DFT results

zinc-blende beryllium sulfide (space group F-43m), point defect Bi_{Be}, doped with 6.25% bismuth by DD-r²SCANH (remark: doubtful) → total spin magnetic moment of the cell 0.250 μB, maximum spin magnetic moment on a single atom 0.076 μB
trigonal In2Ga2SSe3 (space group P3m1), neutral point defect Va_{In} (next to 1 In and 3 Se), calculated in a cell of 32 atoms by rev-vdW-DF2 (remark: doubtful: the moment doesn't fit the electron count, so bands are partly filled on this k-mesh) → total spin magnetic moment of the cell 0.834 μB, maximum spin magnetic moment on a single atom 0.169 μB
rhombohedral K4CdBr6 (space group R-3c), neutral point defect Cu_{i}, calculated in a cell of 44 atoms by r²SCAN → total spin magnetic moment of the cell 1 μB, maximum spin magnetic moment on a single atom 0.406 μB
cubic Sr3SbBr3 (space group Pm-3m), neutral point defect Sb_{Br}, calculated in a cell of 28 atoms by PBEsol+SOC (remark: doubtful: the moment doesn't fit the electron count, so bands are partly filled on this k-mesh) → total spin magnetic moment of the cell 1.77 μB, maximum spin magnetic moment on a single atom 0.421 μB, largest orbital moment magnitude on any atom 0.123 μB
rhombohedral KCa2O6I (space group R3), neutral point defect Va_{Ca} (site 1 of 2), calculated in a cell of 40 atoms by GGA-PBEsol → total spin magnetic moment of the cell 2 μB, maximum spin magnetic moment on a single atom 0.293 μB
trigonal Hf4TiS10 (space group P-3m1), point defect Nb_{Ti}, 1 out of 4 by rVV10 (remark: doubtful) → total spin magnetic moment of the cell 1 μB, maximum spin magnetic moment on a single atom 0.373 μB
wolframite InTaO4 (space group P2/c), Pt substituting for In, 25% Pt by BEEF-vdW → total spin magnetic moment of the cell 1 μB, maximum spin magnetic moment on a single atom 0.590 μB
monoclinic Cd2Hg2SeTe3 (space group Pm), point defect Mn_{Cd} (next to 1 Se and 3 Te), 1 out of 8 by r²SCAN+rVV10 (remark: doubtful: the moment doesn't fit the electron count, so bands are partly filled on this k-mesh) → total spin magnetic moment of the cell 4.889 μB, maximum spin magnetic moment on a single atom 4.421 μB
rhombohedral HfNb3O6 (space group R-3), point defect Br_{O} (3-fold site), 1 out of 24 by GGA-PBEsol → total spin magnetic moment of the cell 0.998 μB, maximum spin magnetic moment on a single atom 0.180 μB
hexagonal AuCoO2 (space group P63/mmc), neutral point defect Va_{Co}, calculated in a cell of 32 atoms by r²SCAN (remark: doubtful: the moment doesn't fit the electron count, so bands are partly filled on this k-mesh) → total spin magnetic moment of the cell 2.538 μB, maximum spin magnetic moment on a single atom 0.456 μB
YAgW2O8 (space group C2/m), neutral W vacancy (6-fold site), 24-atom cell by GGA-PBEsol → total spin magnetic moment of the cell 2 μB, maximum spin magnetic moment on a single atom 0.558 μB
cubic CrIr3 (space group Pm-3m), point defect Ru_{Cr}, 1 out of 8 by BEEF-vdW (remark: doubtful) → total spin magnetic moment of the cell 10.49 μB